Calculations on rhombohedral perovskite LaCrO3 with r²SCAN+U yield a crystal density of 6.75 g/cm3 and a signed distance to the hull of all other phases (positive above) of -125 meV per atom. Measurements on LaCrO3 (perovskite, Pnma) find a density of 6.74 g/cm³.
Calculations on Ba4HgSi (space group P21/m) with PBEsol yield an ω_ln of 5.2 meV, an intrinsic London penetration depth of 147 nm, a clean-limit coherence length of 97 nm, a relative width of the superconducting gap distribution on the Fermi surface of 44 % and a λ⟨ω²⟩ of 41 meV².
Calculations on AgGa2Si2As5 (space group C2) with r2SCAN yield a Debye sound velocity of 3.17 km s⁻¹, a highest acoustic velocity v_max over all propagation directions of 5.36 km s⁻¹, a minimum sound velocity over all directions of 2.33 km s⁻¹, a polycrystalline specific acoustic impedance ρv_L of 25.4 MRayl and a κ_min (Cahill, 300 K) of 0.70 W m⁻¹ K⁻¹.
With r2SCAN, we obtain for Si15C12N4 (space group I-43m) a modulus of rigidity (G) of 180 GPa and a Young's modulus E of 423 GPa.
Calculations on Sn27O52 (space group P2/m) (gap: G0W0, wavelength: 589, thickness: 500) with an independent-particle absorption spectrum (r²SCAN, shifted to G0W0's gap) yield a calculated energy of the absorption threshold above the fundamental gap of 1.94 eV, a n at 589 nm of 1.95 and a birefringence Δn at 589 nm of 0.126.
With AMSET without the carriers' screening of phonons (r²SCAN's bands fitted to HSE06's, with spin-orbit coupling), we obtain for Cu2InBSe4 (space group I-4) a hole mobility at 600 K (AMSET) of 22 cm² V⁻¹ s⁻¹, a maximum p-type power factor at 600 K from AMSET of 21.0 μW/(cm K²), a S (AMSET, p = 10¹⁹ cm⁻³, T = 600 K) of 451 uV/K, a ZT_max (p-type, T = 600 K, κ_ph assumed) of 0.75, a μ_h (AMSET, 600 K, second-best axis) of 19 cm² V⁻¹ s⁻¹ and a hole POP scattering rate at 600 K (undoped crystal) of 86.3 per ps.
With r2SCAN, we obtain for ZrOsSb (space group F-43m) a heat of formation of -0.47 eV/atom.
Calculations on chalcopyrite AgInSe2 with r²SCAN+rVV10 yield a calculated bandgap energy of 0.37 eV. In experiments on it, the band gap is 1.23 eV (chalcopyrite).
With r2SCAN, we obtain for Ce2AuP2O (space group P-1) (remark: the magnetic order is undecided) a magnetization M of 0.33 μB/atom.
Calculations on Ti3Ta4W12Ru4Os4Sn3 (space group Cmmm) with r2SCAN yield a magnetization M of 0.00 μB/atom.
Calculations on the (100) surface plane of NiP2 (space group Pbca) (non-spin-polarized) with r2SCAN yield a surface formation energy of 1.00 J m-2.
Calculations on TiGa3 (space group I4/mmm) with r2SCAN yield a heat of formation of -0.37 eV/atom.
Calculations on Fe5Si3 (space group Cmmm) with revTPSS yield a crystal density of 7.33 g/cm3 and a N(E_F) of 0.39 per eV per atom. In the lab, Fe5Si3 (Mn5Si3 type, P63/mcm) shows a density of 6.46 g/cm³.
With r2SCAN, we obtain for the (201) surface of Ni4H3 (space group Cmmm) an E_vac − E_F of 4.83 eV.
With r²SCAN+rVV10, we obtain for the (001) surface of PbS3 (space group P21/m) a surface formation energy of 0.18 J m-2.
Calculations on ZnAlSbTe (space group Pmn21) with r2SCAN yield a bulk modulus K of 52 GPa.
Calculations on AlSi3O2N4H (space group Amm2) with r2SCAN yield a calculated bandgap energy of 4.80 eV.
With HSE06+D3, we obtain for LuIrSe2S (space group Pnma) a magnetization M of 0.00 μB/atom.
Calculations on the (11-20) surface plane of Hf3Ta2Si3B (space group P63/mcm) with r2SCAN yield a surface formation energy of 2.43 J m-2.
Calculations on Au2SnGe (space group Pmmn) with r2SCAN yield a cell volume per atom of 21.3 Å³/atom.
Calculations on Cr2TcO6 (space group P42/mnm) with r²SCAN+U yield a crystal density of 5.43 g/cm3, a signed distance to the hull of all other phases (positive above) of -14 meV per atom and a N(E_F) of 0.16 per eV per atom.
Calculations on CsTlZnSiTe4 (space group C2/c) (temperature: 300) with Boltzmann equation in r²SCAN yield an average κ_L (r2SCAN, 300 K) of 0.23 W m⁻¹ K⁻¹, a r2SCAN BTE phonon thermal conductivity κ_ph in the direction of poorest heat conduction at room temperature of 0.17 W m⁻¹ K⁻¹, a lattice thermal conductivity anisotropy ratio κ_max/κ_min at room temperature (BTE, r2SCAN) of 1.67, a r2SCAN BTE mode-averaged phonon linewidth normalized by frequency at room temperature of 5.11 % and a wave-like tunneling fraction of the lattice thermal conductivity at room temperature from the Boltzmann transport equation with r2SCAN of 44.89 %.
Calculations on Zr2CS2 (space group P-3m1) with r²SCAN+rVV10 yield a cell volume per atom of 18.5 Å³/atom.
With r²SCAN+rVV10, we obtain for AlSiSe (space group R-3m) a magnetization M of 0.00 μB/atom.